Simulation summary

Within DFT-r2SCAN, the (10-11) surface plane of YHfRe4 (P63mc, No. 186) is found to have a specific surface energy of 2.78 J m-2.
The (1 1 1) surface plane of Heusler Cu2HfAl was studied in DFT-r2SCAN, where its specific surface energy equals 2.03 J m-2.
Within r2SCAN+rVV10, the (0001) surface of Ca2MgCdAs2Te (R3m) is found to have a specific surface energy of 0.76 J m-2.
Within DFT-r2SCAN, the (10-13) surface plane of Ca12RhCu11As12 (P-62m, No. 189) is found to have a specific surface energy of 0.99 J m-2.
The (1 3 0) surface plane of CaSc3O5 (Cmcm, No. 63) was studied in DFT-r2SCAN, where its specific surface energy equals 1.07 J m-2.
Within DFT-r2SCAN, the (10-16) surface plane of Ba2NiPt2 (P-3m1, No. 164) is found to have a specific surface energy of 0.47 J m-2.
Within DFT-r2SCAN, the (10-14) surface of Ta20N19 (R-3m) is found to have a specific surface energy of 3.00 J m-2.
Within r2SCAN+rVV10, the (100) surface of Tl4BrCl3 (Im-3m) is found to have a specific surface energy of 0.35 J m-2.
The (2 2 -1) surface plane of Li9MgIrPd7In6 (P2, No. 3) was studied in r2SCAN+rVV10, where its specific surface energy equals 1.15 J m-2.
The (01-12) surface plane of CoIr14Ga15Al (R3m, No. 160) was studied in DFT-r2SCAN, where its specific surface energy equals 1.71 J m-2.
Within DFT-r2SCAN, the (0 0 1) surface plane of ZrSiAs (P4/nmm, No. 129) is found to have a specific surface energy of 0.74 J m-2.
The (1 1 1) surface plane of Te4S5 (C2, No. 5) was studied in r2SCAN+rVV10, where its specific surface energy equals 0.31 J m-2.
The (11-22) surface plane of BaMg3Sb3 (P63/mmc, No. 194) was studied in DFT-r2SCAN, where its specific surface energy equals 0.34 J m-2.
The (1 0 0) surface plane of Li6Cu4Be5Sn4SiS20 (I-4, No. 82) was studied in DFT-r2SCAN, where its specific surface energy equals 0.70 J m-2.
Within r2SCAN+rVV10, the (001) surface of SrGeOSe2 (P212121) is found to have a specific surface energy of 0.29 J m-2.
The (0 1 0) surface plane of RaMgF4 (Cmcm, No. 63) was studied in r2SCAN+rVV10, where its specific surface energy equals 0.45 J m-2.
The (1 0 -1) surface plane of Ti7WCu8P12 (Pm, No. 6) was studied in DFT-r2SCAN, where its specific surface energy equals 1.19 J m-2.
Within DFT-r2SCAN, the (210) surface of MgGa2GeN4 (Pmn21) is found to have a specific surface energy of 1.89 J m-2.
Within DFT-r2SCAN, the (0 1 0) surface plane of B3AsP2 (Cc, No. 9) is found to have a specific surface energy of 1.81 J m-2.
Within DFT-r2SCAN, the (1 1 0) surface plane of Mn5Pt5Sb4 (I-4, No. 82) is found to have a specific surface energy of 0.59 J m-2.
Within r2SCAN+rVV10, the (10-11) surface plane of MgPdBi (P63/mmc, No. 194) is found to have a specific surface energy of 0.31 J m-2.
The (10-17) surface plane of Ba6Mg2Sb2Te5 (R-3m, No. 166) was studied in r2SCAN+rVV10, where its specific surface energy equals 0.56 J m-2.
Within DFT (LDA), the (2 2 1) surface plane of PdIn (Pm-3m, No. 221) is found to have a specific surface energy of 1.22 J m-2.
The (112) surface of MgBeGa (Pnma) was studied in DFT-r2SCAN, where its specific surface energy equals 1.03 J m-2.